Ge3Si3N8 (Imm2) by mBJ => calculated largest energy gap near the Fermi level 3.561 eV, calculated energy gap between occupied and unoccupied states 3.561 eV
KInS₂ (R3̄m), neutral In-on-K antisite (In_{K}), calculated in a cell of 28 atoms by PBE0@PBE => calculated largest energy gap near the Fermi level 2.802 eV, calculated energy gap between occupied and unoccupied states 2.802 eV
rhombohedral Al4C3 (R-3m), B substituting for C (4-fold site), under -1.5% of biaxial strain in the (0001) plane, 1 in 12 by r2SCAN meta-GGA => calculated largest energy gap near the Fermi level 0.976 eV, calculated energy gap between occupied and unoccupied states 0.000 eV [expt.: undoped Al4C3 (R-3m): band gap 2.0 eV (approximate value)]
Ga₄TeSe₂S (P3m1) by r2SCAN meta-GGA => calculated largest energy gap near the Fermi level 0.720 eV, calculated energy gap between occupied and unoccupied states 0.720 eV
Ge₄STe₃ (Pm), Te-site As (As_{Te}) (site 2 of 3), 8.33% As doping by optB88-vdW => calculated largest energy gap near the Fermi level 0.362 eV, calculated energy gap between occupied and unoccupied states 0.000 eV
CsCrS₂ (R3̄m), S-site Sb (Sb_{S}), substitution level 1/14 by r2SCAN meta-GGA (remark: doubtful) => calculated largest energy gap near the Fermi level 0.815 eV
Cd₂SSe (R3m), biaxially strained by -3% in the (0001) plane ({111} in cubic notation) by r2SCAN+D4 => calculated largest energy gap near the Fermi level 1.113 eV, calculated energy gap between occupied and unoccupied states 1.113 eV
CdHgZnS3 (P3m1), In substituting for Zn, under +2% of biaxial strain in the (0001) plane (on the ordered crystal's own axes), 1 in 4 by r2SCAN meta-GGA => calculated largest energy gap near the Fermi level 0.622 eV, calculated energy gap between occupied and unoccupied states 0.000 eV
tetragonal perovskite PbTiO₃, Ti-site Bi (Bi_{Ti}), 25% Bi doping by TASK => calculated largest energy gap near the Fermi level 2.047 eV, calculated energy gap between occupied and unoccupied states 0.507 eV
MgZnO₂ (R3̄m), neutral O vacancy (V_{O}), calculated in a cell of 28 atoms by HSE06@PBE => calculated largest energy gap near the Fermi level 3.367 eV, calculated energy gap between occupied and unoccupied states 3.367 eV [expt.: Mg0.5Zn0.5O (alloy): band gap 4.5 eV (film, metastable solid solution)]
AlVO₄ (I4̄m2), Al-site Zn (Zn_{Al}), substitution level 1/5 by DFT-LDA => calculated largest energy gap near the Fermi level 0.747 eV, calculated energy gap between occupied and unoccupied states 0.000 eV
NaO₄I (C2/c), O-site N (N_{O}), substitution level 1/16 by DFT (PBEsol) (remark: doubtful: it relaxed to a cell whose proportions differ from the given one's by over 8%) => calculated largest energy gap near the Fermi level 0.594 eV, calculated energy gap between occupied and unoccupied states 0.594 eV
GeBiSbTe₄ (R3m), Te-site Se (Se_{Te}) (next to 3 Bi), substitution level 1/16 by r2SCAN+rVV10 => calculated largest energy gap near the Fermi level 0.579 eV, calculated energy gap between occupied and unoccupied states 0.579 eV [expt.: undoped GeBiSbTe4 (trigonal, R-3m): band gap 0.2 eV]
SnGe3O8 (P2), neutral O vacancy (site 3 of 4), 24-atom cell by r2SCAN meta-GGA => calculated largest energy gap near the Fermi level 1.858 eV, calculated energy gap between occupied and unoccupied states 1.858 eV
2H-MoSe₂, Mo-site W (W_{Mo}), substitution level 1/8 by vdW-DF-C09 => calculated largest energy gap near the Fermi level 0.857 eV, calculated energy gap between occupied and unoccupied states 0.857 eV [expt.: undoped MoSe2 (2H, P63/mmc): band gap 1.1 eV (indirect)]
wurtzite SnC, neutral Sn-on-C antisite (Sn_{C}), calculated in a cell of 36 atoms by r2SCANh => calculated largest energy gap near the Fermi level 1.115 eV, calculated energy gap between occupied and unoccupied states 1.115 eV
GeSnSi₄N₈ (P1) by DFT (PBEsol) => calculated largest energy gap near the Fermi level 2.743 eV, calculated energy gap between occupied and unoccupied states 2.743 eV
GeTe, Ge-site Sb (Sb_{Ge}) in a sheet, 5.56% Sb doping by r2SCAN meta-GGA => calculated largest energy gap near the Fermi level 0.679 eV, calculated energy gap between occupied and unoccupied states 0.000 eV
SiGe (Pmna), ε_biaxial = -3%, strain plane (001) by PBE0 (remark: doubtful) => calculated largest energy gap near the Fermi level 1.314 eV, calculated energy gap between occupied and unoccupied states 1.314 eV [expt.: Si0.5Ge0.5 (alloy, amorphous): optical gap 1.43 eV (film, hydrogenated a-Si,Ge:H, about 50 at.% Ge, magnetron sputtered, Tauc plot)]
Mo₂SSe₃ (P3m1), neutral native S interstitial (Sᵢ), calculated in a cell of 24 atoms by vdW-DF2 => calculated largest energy gap near the Fermi level 0.326 eV, calculated energy gap between occupied and unoccupied states 0.326 eV
Mg₂Zn₃O₅ (Imm2) by r2SCAN meta-GGA => calculated largest energy gap near the Fermi level 2.125 eV, calculated energy gap between occupied and unoccupied states 2.125 eV [expt.: Zn0.6Mg0.4O (alloy, wurtzite, P63mc): optical gap 4.35 eV (film, 298 K, approximate, excitonic absorption edge, barrier layers, optical transmittance)]
diamond cubic Si (Fd-3m), neutral F interstitial, 32-atom cell by r2SCAN meta-GGA => calculated largest energy gap near the Fermi level 0.621 eV, calculated energy gap between occupied and unoccupied states 0.000 eV [expt.: undoped Si (adamantine, Fd-3m): band gap 1.12 eV (300 K)]
HfZrTi₂O₈ (P2) by DFT (PBE) => calculated largest energy gap near the Fermi level 2.733 eV, calculated energy gap between occupied and unoccupied states 2.733 eV
Al₂AsSb (P4̄m2), As-site Ge (Ge_{As}), substitution level 1/8 by DFT (PBEsol) => calculated largest energy gap near the Fermi level 0.608 eV, calculated energy gap between occupied and unoccupied states 0.000 eV